PBE0-D3(BJ)/SMD//B3LYP-D4 predicts that the aqueous cleavage of the Ti-O bond of Ti(OH)3-OTi(OH)3 (a cluster model of TiO2) by HBr (3 further explicit waters, etchant at 1 mol/L, its parts already together, a path on which the metal first binds the new group) (remark: this method missed its lab check; includes the metal's uptake of water; the metal may hold too few waters; forms with a further bridge, which can be much lower, were left out) has a Gibbs free energy of association of the separated reactants into the reactant complex at 25 °C of -21.1 kJ mol⁻¹, an activation free energy ΔG‡ from the isolated reactants to TS1 at 25 °C (H transfer with formation of the Ti-Br bond) of 30.4 kJ mol⁻¹, a relative Gibbs energy ΔG of the intermediate (bond uncleaved, incoming non-water group bound to the metal, 25 °C, separated reactants as zero) of 21.0 kJ mol⁻¹, a Gibbs free energy of TS2 (Ti–O bond cleavage) relative to the separated reactants at 25 °C of 36.1 kJ mol⁻¹ and a ΔG of the product complex vs. separated reactants (25 °C) of 26.8 kJ mol⁻¹.
PBE0-D3(BJ)/SMD//B3LYP-D4 predicts that the NbO(OH)2-NHNbO(OH)2 + H3O⁺ acid hydrolysis reaction (aq, Nb–N cleavage, cluster model of oxidized Nb nitride surface) (3 more waters included explicitly, 1 mol dm⁻³ etchant, proceeds by hydrolysis) (remark: this method missed its lab check; includes the metal's uptake of water; the metal may hold too few waters; forms with a further bridge, which can be much lower, were left out) has a Gibbs free energy of association of the separated reactants into the reactant complex at 25 °C of -45.6 kJ mol⁻¹ and a ΔG of the product complex vs. separated reactants (25 °C) of -91.2 kJ mol⁻¹.
LC-ωPBE-D3(BJ)/SMD//B3LYP-D4 gives H3PO4-assisted hydrolysis of the Si–N bond of SiF-NH at a corner of the Si4(NH)6 cage (silicon nitride cluster model, other corners H-terminated) in aqueous solution (3 added explicit waters, c(etchant) = 1 mol/L, along the associative path) (remark: this method missed its lab check) a Gibbs free energy of association of the separated reactants into the reactant complex at 25 °C of 3.4 kJ mol⁻¹, a first transition-state free energy referenced to the reactants at infinite separation (silicon–oxygen bond formation, 25 °C) of 13.5 kJ mol⁻¹, a relative free energy ΔG of the adduct IM1 at 25 °C (separated reactants taken as zero) of -9.2 kJ mol⁻¹, a G_rel of intermediate 2 (adduct, 25 °C, reference: reactants at infinite separation) of -22.1 kJ mol⁻¹, a relative free energy ΔG of the adduct INT3 at 25 °C with the separated reactants as reference of -50.3 kJ mol⁻¹ and a G_rel of the 4th TS (Si–N bond-breaking step, 25 °C, separated reactants as reference) of -40.6 kJ mol⁻¹.
ωB97M-V/C-PCM//B3LYP-D4 gives aqueous Si–N bond cleavage in SiF3-NH2 (Si3N4 cluster model) by H2O with the assistance of H3PO4 (3 added explicit waters, c(etchant) = 1 mol/L, along the associative path) (remark: this method missed its lab check) a Gibbs free energy of association of the separated reactants into the reactant complex at 25 °C of 37.5 kJ mol⁻¹, a relative free energy ΔG of the adduct IM1 at 25 °C (separated reactants taken as zero) of 38.1 kJ mol⁻¹, a G_rel of intermediate 2 (adduct, 25 °C, reference: reactants at infinite separation) of -35.5 kJ mol⁻¹, a free energy at 25 °C of the third activated complex (cleavage of the Si-N bond) with the separated reactants taken as zero of 9.0 kJ mol⁻¹ and a ΔG of the product complex vs. separated reactants (25 °C) of -63.2 kJ mol⁻¹.
ωB97M-V/SMD//B3LYP-D4 predicts that the wet-etch step in which aqueous NH2OH, reacting through its O, breaks the Si-O bond of Si(OSiH3)3-OH (cluster model for SiO2) (3 added explicit waters, c(etchant) = 1 mol/L, along the associative path) (remark: this method missed its lab check) has a Gibbs free energy of association of the separated reactants into the reactant complex at 25 °C of 28.0 kJ mol⁻¹, a first transition-state free energy referenced to the reactants at infinite separation (silicon–oxygen bond formation, 25 °C) of 49.9 kJ mol⁻¹, a relative free energy ΔG of the adduct IM1 at 25 °C (separated reactants taken as zero) of 31.4 kJ mol⁻¹, a G_rel of intermediate 2 (adduct, 25 °C, reference: reactants at infinite separation) of 72.5 kJ mol⁻¹, a free energy at 25 °C of the third activated complex (cleavage of the Si-O bond) with the separated reactants taken as zero of 76.9 kJ mol⁻¹ and a ΔG of the product complex vs. separated reactants (25 °C) of 38.7 kJ mol⁻¹.
PBE0-D3(BJ)/SMD//B3LYP-D4 predicts that the aqueous cleavage of the Si-H bond of Si(SiH3)(PH2)(OH)-H (a cluster model of silicon with phosphorus) by OH⁻ (3 added explicit waters, c(etchant) = 1 mol/L, along the associative path) (remark: this method missed its lab check) has a Gibbs free energy of association of the separated reactants into the reactant complex at 25 °C of -18.8 kJ mol⁻¹, an activation free energy ΔG‡ from the isolated reactants to TS1 at 25 °C (H transfer with formation of the Si-O bond) of 40.1 kJ mol⁻¹, a relative free energy ΔG of the adduct IM1 at 25 °C (separated reactants taken as zero) of 5.0 kJ mol⁻¹, a Gibbs free energy of TS2 (Si–H bond cleavage) relative to the separated reactants at 25 °C of 34.8 kJ mol⁻¹, a second-intermediate free energy referenced to the free reactants (bond broken, entering group bonded to the centre, 25 °C) of 16.1 kJ mol⁻¹ and a free energy of the H-transfer transition state TS3 relative to the isolated reactants at 25 °C of 13.6 kJ mol⁻¹.
ωB97M-V/SMD//B3LYP-D4 gives the Si–O bond-breaking reaction with two HF in aqueous etching of SiO2, modeled by the Si(OSiH3)(OH)2-OSiH3 cluster (reactants plus 3 explicit H2O, preformed etchant complex conc. 1 M, associative mechanism) (remark: this method missed its lab check) a Gibbs free energy of association of the separated reactants into the reactant complex at 25 °C of 31.1 kJ mol⁻¹, an activation free energy ΔG‡ from the isolated reactants to TS1 at 25 °C (H transfer with formation of the Si-F bond) of 60.6 kJ mol⁻¹, a relative free energy ΔG of the adduct IM1 at 25 °C (separated reactants taken as zero) of 45.8 kJ mol⁻¹, a G_rel of intermediate 2 (adduct, 25 °C, reference: reactants at infinite separation) of 42.8 kJ mol⁻¹, a free energy at 25 °C of the third activated complex (cleavage of the Si-O bond) with the separated reactants taken as zero of 44.0 kJ mol⁻¹ and a ΔG of the product complex vs. separated reactants (25 °C) of 18.6 kJ mol⁻¹.
ωB97M-V/SMD//B3LYP-D4 predicts that the aqueous-phase silicon–carbon bond oxidation of Si(OH)3-CH3 (a model cluster for a low-dielectric-constant organosilicate) with H2O2 as the oxidant (microsolvated by 3 additional H2O, c(etchant) = 1 mol/L, oxidation in multiple steps) (remark: this method missed its lab check) has a Gibbs free energy of association of the separated reactants into the reactant complex at 25 °C of 19.0 kJ mol⁻¹, a Gibbs free energy of the intermediate (adduct) relative to the separated reactants at 25 °C of 106.0 kJ mol⁻¹ and a ΔG of the product complex vs. separated reactants (25 °C) of -317.8 kJ mol⁻¹.
PBE0-D3(BJ)/SMD//B3LYP-D4 predicts that the aqueous oxidation of the Si-Si bond of SiH2(OH)-Si(GeH3)3 (a cluster model of SiGe) by H2O2 (3 further explicit waters, etchant at 1 mol/L, multistep oxidation) (remark: this method missed its lab check) has a Gibbs free energy of association of the separated reactants into the reactant complex at 25 °C of 17.4 kJ mol⁻¹, a relative free energy ΔG of the adduct IM1 at 25 °C (separated reactants taken as zero) of 79.0 kJ mol⁻¹, a G_rel of intermediate 2 (adduct, 25 °C, reference: reactants at infinite separation) of 44.4 kJ mol⁻¹, a Gibbs energy of the third transition state relative to the separated reactants (Si-O forms, Si-Si breaks, O-O breaks and 2 H transfers, 25 °C) of 84.9 kJ/mol and a ΔG of the product complex vs. separated reactants (25 °C) of -461.2 kJ mol⁻¹.
LC-ωPBE-D3(BJ)/SMD//B3LYP-D4 predicts that AcOOH-mediated oxidation of the silicon model compound Si(SiH3)F2–SiH3 at its Si–Si bond in water (microsolvated by 3 additional H2O, c(etchant) = 1 mol/L, oxidation in multiple steps) (remark: this method missed its lab check) has a Gibbs free energy of association of the separated reactants into the reactant complex at 25 °C of 26.3 kJ mol⁻¹, an activation free energy ΔG‡ from the isolated reactants to TS1 at 25 °C (H transfer with formation of the Si-O bond) of 34.7 kJ mol⁻¹, a Gibbs free energy of the intermediate (adduct) relative to the separated reactants at 25 °C of 32.5 kJ mol⁻¹, a ΔG(TS2) vs. separated reactants (Si–O forming, Si–Si and O–O breaking, 25 °C) of 74.0 kJ mol⁻¹ and a ΔG of the product complex vs. separated reactants (25 °C) of -525.6 kJ mol⁻¹.
DLPNO-CCSD(T)/CBS//B3LYP-D4 plus ωB97M-V/SMD solvation gives hydrolytic cleavage of the silicon–oxygen bond of the SiO2 model compound Si(OH)2F-OSiH3 by H3O⁺ in aqueous acid (1 further explicit water, etchant at 1 mol/L, associative path) (remark: this method missed its lab check; with so few waters the separated reactants lie too high, so the etchant seems too reactive) a Gibbs free energy of association of the separated reactants into the reactant complex at 25 °C of 26.0 kJ mol⁻¹, a Gibbs free energy of the intermediate (adduct) relative to the separated reactants at 25 °C of 77.9 kJ mol⁻¹ and a ΔG of the product complex vs. separated reactants (25 °C) of 49.9 kJ mol⁻¹.
PBE0-D3(BJ)/SMD//B3LYP-D4 gives the aqueous cleavage of the Si-O bond of Si(OH)3-OH by acetic acid (3 added explicit waters, c(etchant) = 1 mol/L, along the associative path) (remark: this method missed its lab check) a Gibbs free energy of association of the separated reactants into the reactant complex at 25 °C of 11.8 kJ mol⁻¹, an activation free energy ΔG‡ from the isolated reactants to TS1 at 25 °C (H transfer with formation of the Si-O bond) of 62.5 kJ mol⁻¹, a relative free energy ΔG of the adduct IM1 at 25 °C (separated reactants taken as zero) of 50.7 kJ mol⁻¹, a G_rel of intermediate 2 (adduct, 25 °C, reference: reactants at infinite separation) of 50.6 kJ mol⁻¹, a Gibbs free energy of TS2 (Si–O bond cleavage) relative to the separated reactants at 25 °C of 65.5 kJ mol⁻¹ and a ΔG of the product complex vs. separated reactants (25 °C) of 29.8 kJ mol⁻¹.
r2SCAN-D4/SMD//B3LYP-D4 gives the aqueous cleavage of the Si-N bond of SiH3-NHSiH3 (a cluster model of hydrogen-rich nitride or polysilazane) by HF2⁻ (3 further explicit waters, etchant at 1 mol/L, associative path) (remark: this method missed its lab check) a Gibbs free energy of association of the separated reactants into the reactant complex at 25 °C of 21.5 kJ mol⁻¹, an activation free energy ΔG‡ from the isolated reactants to TS1 at 25 °C (H transfer with formation of the Si-F bond) of 38.8 kJ mol⁻¹, a Gibbs free energy of the intermediate (adduct) relative to the separated reactants at 25 °C of -9.7 kJ mol⁻¹ and a ΔG of the product complex vs. separated reactants (25 °C) of -25.6 kJ mol⁻¹.
LC-ωPBE-D3(BJ)/SMD//B3LYP-D4 gives the aqueous oxidation of the Si-Si bond of Si(SiH3)F2-SiH3 (a cluster model of silicon) by peracetic acid with HF (1 mol dm⁻³ preassociated etchant, 3 further water molecules treated explicitly, oxidation in more than one elementary step) (remark: this method missed its lab check) a Gibbs free energy of association of the separated reactants into the reactant complex at 25 °C of 19.3 kJ mol⁻¹, an activation free energy ΔG‡ from the isolated reactants to TS1 at 25 °C (H transfer with formation of the Si-O bond) of 34.4 kJ mol⁻¹, a Gibbs free energy of the intermediate (adduct) relative to the separated reactants at 25 °C of 35.7 kJ mol⁻¹, a ΔG(TS2) vs. separated reactants (Si–O formation, Si–Si and O–O scission, H transfer, 25 °C) of 71.5 kJ mol⁻¹ and a ΔG of the product complex vs. separated reactants (25 °C) of -531.4 kJ mol⁻¹.
r2SCAN-D4/SMD//B3LYP-D4 gives the aqueous cleavage of the Si-Ge bond of Si(OSiH3)2(GeH3)-GeH3 (a cluster model of SiGe under its native oxide) by F⁻ (3 added explicit waters, c(etchant) = 1 mol/L, along the associative path) (remark: this method missed its lab check) a Gibbs free energy of association of the separated reactants into the reactant complex at 25 °C of 40.5 kJ mol⁻¹, a relative free energy ΔG of the adduct IM1 at 25 °C (separated reactants taken as zero) of 25.1 kJ mol⁻¹, a Gibbs free energy of TS2 (Si–Ge bond cleavage) relative to the separated reactants at 25 °C of 39.1 kJ mol⁻¹, a second-intermediate free energy referenced to the free reactants (bond broken, entering group bonded to the centre, 25 °C) of 20.6 kJ mol⁻¹, an INT3 free energy at 25 °C referenced to infinitely separated reactants (after bond scission, with a new group on the reaction center) of 31.6 kJ mol⁻¹ and a ΔG of the product complex vs. separated reactants (25 °C) of -66.5 kJ mol⁻¹.
PBE0-D3(BJ)/SMD//B3LYP-D4 gives the NH3-aided aqueous reaction of water with the SiO2 model cluster Si(OSiH3)2F-OSiH3 that breaks the Si–O bond (3 added explicit waters, c(etchant) = 1 mol/L, along the associative path) (remark: this method missed its lab check) a Gibbs free energy of association of the separated reactants into the reactant complex at 25 °C of 30.9 kJ mol⁻¹, an activation free energy ΔG‡ from the isolated reactants to TS1 at 25 °C (H transfer with formation of the Si-O bond) of 61.1 kJ mol⁻¹, a relative free energy ΔG of the adduct IM1 at 25 °C (separated reactants taken as zero) of 11.8 kJ mol⁻¹, a G_rel of intermediate 2 (adduct, 25 °C, reference: reactants at infinite separation) of 56.7 kJ mol⁻¹, a relative free energy ΔG of the adduct INT3 at 25 °C with the separated reactants as reference of 56.2 kJ mol⁻¹ and a ΔG of the product complex vs. separated reactants (25 °C) of 5.1 kJ mol⁻¹.